wurtzite-structured Zn0.67Mg0.33O(0001) thin film with hafnium (0001) top and bottom electrodes shorted together, 8 cation layers thick, ordered alloy with zigzag minority-cation chains, hcp Hf strained to match the film, single domain
functional: LDA on r²SCAN+rVV10 geometries
remark: the same calculation in r2SCAN+rVV10 missed its lab check; an interface reacted; a band edge is near the Fermi level in r2SCAN+rVV10, so carriers may spill into the film; includes any change in the interface's bonding
change in the electron barrier on polarization switching (pointing away from the electrode minus toward it): -0.13 eV

ferroelectric orthorhombic hafnium dioxide, complex of a strontium dopant on a hafnium site and a strontium dopant on a hafnium site, charge -1, spin 1/2, about C1 symmetry, nucleus: Hf with 7 O at 2.04 to 2.22 Å, 2.1 Å from the atom with the most spin
functional: HSE06
remark: the electron may be partly the host's own; the isotropic part lacks core polarization
isotropic ¹⁷⁷Hf hyperfine coupling a: -24.6 MHz
axial ¹⁷⁷Hf hyperfine coupling b (A∥ = a + 2b): 1.03 MHz

reaction Ir(MeCp)(cod)* → Ir(MeCp)* + cod* on Ir(211) precovered with 7.7 O per nm², 1.82 nm² cell, cod: 1,5-cyclooctadiene
functional: r²SCAN+rVV10//rev-vdW-DF2
remark: the same calculation in rev-vdW-DF2 missed its lab check on clean surfaces' barriers; DFT didn't follow the whole path
energy of the transition state relative to the gas-phase reactant: -1.64 eV

boron monoarsenide [#216], As substituting for B at the (111) coherent twin boundary, rotational twin, q = 0, referenced to the corresponding bulk site
functional: PBEsol on rescaled r²SCAN geometries (VASP)
remark: not checked against measurements
site energy (1.1 Å from the fault's middle towards the anion face, in hexagonal stacking): 0.051 eV
site energy (1.7 Å from the fault's middle towards the cation face, in cubic stacking): -0.242 eV

β-gallia, zinc dopant on a gallium site, Ga site with O coordination number 4 and average bond distance 1.84 Å, supercell moment 2 μB for charge +1, 1 μB for charge 0, metastable atomic arrangement for charge 0
functional: DD-r²SCAN + one-dimensional multiphonon theory with HSE06 coupling
remark: the host also self-traps holes; from an extrapolated curve; such values missed their lab check badly, and real capture can be far faster
direct multiphonon capture cross-section at 300 K (hole capture at charge 0): 3.6e-15 cm²

a-InZnO (In:Zn = 1:5), O atom (bonded to 1 In and 3 Zn at 1.97 to 2.13 Å) (the higher in coupling of 2 such), quenched sample no. 6, free of defects
functional: r²SCAN with semicore states
remark: such values missed their lab check; a learned potential made the glass
quadrupole coupling C_Q of ¹⁷O: 2.26 MHz

amorphous In-Ga-Zn-O (In:Ga:Zn = 5:1:6), O atom (bonded to 2 In and 2 Zn at 2.00 to 2.52 Å), quenched sample no. 6, free of defects
functional: r²SCAN with semicore states
remark: such values missed their lab check; a learned potential made the glass
quadrupole coupling C_Q of ¹⁷O: 6.40 MHz

clean (10-10)-oriented GaN surface, N atom (bonded to 2 H and N, and to Ga of the surface; donating an H bond to N; one of 2 alike) of intact adsorbed N2H4, at a coverage of 1.01/nm²
functional: HSE06 ΔSCF on r²SCAN+rVV10 geometries
remark: its lab check passed, but had no case like this
core-level N 1s binding energy (from the vacuum level of the adsorbate-free surface, calibrated to one measured line): 406.49 eV
core-level N 1s binding-energy shift (relative to the substrate's own line): 4.71 eV

surface reaction ZrF2* + H* → ZrF* + HF* on D0₂₃-structured ZrAl3(110) terminated by Al
functional: harmonic transition-state theory on r²SCAN+rVV10//rev-vdW-DF2
remark: the same calculation in rev-vdW-DF2 missed its lab check on barriers; the saddle is only one stage's, and another may be higher; DFT didn't follow the whole path
log10 of the forward rate constant in s⁻¹ (200 °C, per site at unit coverages): -11.8
log10 of the forward rate constant in s⁻¹ (300 °C, per site at unit coverages): -7.3
log10 of the forward rate constant in s⁻¹ (400 °C, per site at unit coverages): -4.2
log10 of the backward rate constant in s⁻¹ (300 °C, per site at unit coverages): 11.4

bare Ag(111), ordered monolayer of the thiol C12H23F3S (R-SH → RS* + ½ H2, R = 12,12,12-trifluorododecyl), 3.47 molecules per nm², 1 per cell
functional: rev-vdW-DF2
remark: not checked against measurements; without the metal adatoms that real thiolates bind
reaction energy per molecule (from the uncoated surface and the gas, negative if favourable): -1.72 eV
reaction energy per area (from the uncoated surface and the gas, negative if favourable): -6.0 eV/nm²

bare In0.5Ga0.5As(110), F atom (bonded to Ga and In of the surface) of reacted NF3 (split into F2N (on As) and F (on Ga and In)), coverage 0.69 per nm²
functional: PBEsol ΔSCF on r²SCAN+rVV10 geometries
remark: its lab check passed, but had no case like this; the alloy is an ordered stand-in; other products may be lower
core-level F 1s binding energy (from the vacuum level of the adsorbate-free surface, calibrated to one measured line): 689.17 eV

adsorbate-free Ru (0001) facet, C atom (bonded to 3 H and Hf, and to 2 Ru of the surface) of intact adsorbed HfCp2Me2, at a coverage of 0.99/nm²
functional: r²SCAN ΔSCF on r²SCAN+rVV10 geometries
remark: its lab check passed, but had no case like this; partly dissociated, with a bond stretched by over 18%
core-level C 1s binding energy (from the Fermi level, calibrated to one measured line): 284.71 eV

moly disilicide [#139], cleavage along a (001) plane doped with Se at Si sites, C11b structure, Se sheet of 2.44 nm⁻² or 1 per 4 primitive surface cells, uncharged cell, fracture plane between atomic layers spaced 1.33 Å, Si outermost on each face
functional: r²SCAN+rVV10 on r²SCAN geometries
remark: not checked against measurements
change in the rigid work of separation per Se atom (from the pure crystal's): -2.75 eV
peak traction (in rigid separation, estimated at r2SCAN's peak opening): 30.7 GPa
relative change in the peak traction (from the pure crystal's, estimated at r2SCAN's peak opening): -15.5 %

Si–Si bond-breaking reaction between OH⁻ and SiF3-Si(GeH3)3, a cluster model for SiGe, in water, 3 additional explicit H₂O, etchant at 1 mol L⁻¹, associative reaction path
functional: ωB97M-V/SMD//B3LYP-D4
remark: this method missed its lab check
electronic energy of the fourth transition state relative to the separated reactants (H transfer): -111.1 kJ/mol
electronic energy of the product complex relative to the separated reactants: -242.9 kJ/mol

gaseous SeMe(tBu), name: (tert-butyl)(methyl)selenium
functional: binary-encounter-Bethe (BEB) theory on Hartree-Fock orbitals with an ωB97M-V threshold
remark: not checked against measurements
total electron-impact ionization cross section at 70 eV: 17.9 Å²
total electron-impact ionization cross section at 100 eV: 17.2 Å²
total electron-impact ionization cross section at 200 eV: 13.3 Å²
total electron-impact ionization cross section at 500 eV: 7.66 Å²
total electron-impact ionization cross section at 1000 eV: 4.61 Å²

amorphous In-Ga-Zn-O (In:Ga:Zn = 4:1:1), In atom (bonded to 6 O at 2.10 to 2.20 Å), quenched sample no. 5, free of defects
functional: LAK on r²SCAN geometries
remark: such values missed their lab check, which had only other elements; a learned potential made the glass
quadrupole coupling C_Q of ¹¹⁵In: 113 MHz